Computed values

When neutral Vac(K) in KAgO₂ in Pmmm, #47 (32-atom cell, chemical potentials of the pure elements) is calculated with GGA-PBEsol, the energy of formation is 3.33 eV.
We ran LDA on neutral Vac(Cl) in Li₂TeCl₆ in P3̄1m, #162 (27 atoms/cell) and found that its net spin magnetic moment per cell is 1 Bohr magnetons and its largest on-site spin moment is 0.340 Bohr magnetons.
We ran r²SCAN on Si(Ga) (next to 3 As and 1 Sb) in Ga₅Al₂As₃Sb₄ in Imm2, #44 (sublattice concentration 1/10) and found that its unit cell dimension a is 4.266 Å, its unit-cell parameter b is 29.41 Å, its lattice parameter c is 5.879 Å, its mean dopant–neighbour distance over the 4 closest atoms is 2.487 Å and its relative change in mean atomic volume is 0.254 %.
We ran r²SCAN on Au(Ir) in Ca₂Ir₂GaAl in C2/c, #15 (sublattice concentration 1/8) (remark: doubtful) and found that its ΔE_sub is -0.16 eV.
When Y₆CoNiTe₂ in Pm, #6 is calculated with r²SCAN, the mean density of states in a window of roughly ±0.4 eV centred on E_F is 0.815 states/eV per atom and the excess enthalpy over a mechanical mixture of P21/m Y₃CoTe and P21/m Y₃NiTe is 2.905 meV/atom.
When a neutral Ti vacancy (site 1 of 3) in Ti3Cu4In in P4/mmm (32-atom cell, from the pure elements) is calculated with r²SCAN, the energy of formation is 2.31 eV.
We ran GGA-PBEsol on Pr2NBi in P4/nmm and found that its mean density of states in a window of roughly ±0.2 eV centred on E_F is 3.612 states/eV per atom, its spin polarization near the Fermi level is 97.98 % and its largest on-site spin moment is 1.835 Bohr magnetons.
When the (010) surface of Pt5PdGe2Si in Amm2 (17.1 Å film) is calculated with HSE (remark: doubtful: it includes the strain energy of another functional's geometry), the surface energy per unit area is 1.47 J/m^2.
When the (101) surface of Ti₂Rh₄Ni₂B in I4/mmm, #139 (13.2 Å thick film) is calculated with HSE, the mean density of states in a window of roughly ±0.2 eV centred on E_F is 0.589 states/eV per atom.
When Ge(Te) in CdI2-type TiTe₂ (sublattice concentration 1/18) is calculated with PET-OMat-S (machine-learned potential) (remark: doubtful: it includes the strain energy of another functional's geometry), the ΔE_sub is 1.86 eV.
When the (100) surface of VPt₇ in I4/mmm, #139 (3.9 Å thick film) is calculated with PBEsol+DMFT, the maximum long-time d-shell magnetic moment in the paramagnetic phase is 0.360 Bohr magnetons, the largest instantaneous d-electron local moment is 1.897 Bohr magnetons and the m*/m_band is 1.046.
We ran GGA-PBEsol on neutral Vac(Zn) (site 1 of 5) in MgZn₅SSe₅ in Pm, #6 (24 atoms/cell) (remark: doubtful) and found that its net spin magnetic moment per cell is 0.169 Bohr magnetons and its largest on-site spin moment is 0.036 Bohr magnetons.
We ran MN15-L on Ca(In) (site 2 of 2) in InSb-IV in Cmcm, #63 (8.33% Ca doping) and found that its mean density of states in a window of roughly ±0.4 eV centred on E_F is 0.361 states/eV per atom.
We ran PBEsol+DMFT on the (010) surface of Li3SbNi2O6 in C2/m (4.5 Å film) and found that its maximum long-time d-shell magnetic moment in the paramagnetic phase is 1.882 Bohr magnetons and its largest instantaneous d-electron local moment is 1.914 Bohr magnetons.
When a neutral O vacancy (site 1 of 6) in MgSc6HfO12 in C2 (40-atom cell, from the pure elements) is calculated with GGA-PBEsol, the energy of formation is 6.46 eV.
We ran rev-vdW-DF2 on Cd(Ga) in ordered BaGa₀.₅Al₀.₅ in R3m, #160 (sublattice concentration 1/7) and found that its mean density of states in a window of roughly ±0.4 eV centred on E_F is 0.889 states/eV per atom.
When Sr₂PdO₄ in Pbam, #55 is calculated with HSE, the volume per atom is 14.0 Å^3/atom.
When the (010) surface of InGa₂PSb₂ in Cm, #8 (6.4 Å thick film) is calculated with LDA, the conduction band minimum below the vacuum level is 4.67 eV.
When Cu(Ru) (site 2 of 3) in Ru₅Rh₂Al₇ in P2/m, #10 (sublattice concentration 1/10) is calculated with HSE, the mean density of states in a window of roughly ±0.4 eV centred on E_F is 0.261 states/eV per atom.
When GdSn₃ in P4/mmm, #123 is calculated with LDA (VWN), the mean density of states in a window of roughly ±0.4 eV centred on E_F is 0.937 states/eV per atom and the largest on-site spin moment is 6.855 Bohr magnetons.
We ran rev-vdW-DF2 on a neutral Zn vacancy (site 1 of 6) in ZnO in P3m1 (36-atom cell) (remark: doubtful: the moment doesn't fit the electron count, so bands are partly filled on this k-mesh) and found that its net spin magnetic moment per cell is 1.158 Bohr magnetons and its largest on-site spin moment is 0.248 Bohr magnetons.
We ran vdW-DF-cx on the (11-20) surface of InGaP2 in P3m1 (4.0 Å film) and found that its ionization potential is 5.50 eV.
When Mn(Co) (site 3 of 4) in CoFe in P4mm, #99 (sublattice concentration 1/16) is calculated with GGA-PBEsol, the unit cell dimension a is 2.796 Å, the lattice parameter c is 11.25 Å, the mean dopant–neighbour distance over the 8 closest atoms is 2.431 Å and the relative change in mean atomic volume is 0.135 %.
We ran GGA-PBEsol on CaCoNi₂Ga₄ in R3̄m, #166 and found that its volume per atom is 15.3 Å^3/atom.